[r²SCAN with the coupling to phonons] Ti₃NbN₄ in No. 221: linear specific heat coefficient at the r2SCAN level = 17.87 mJ/(mol K²)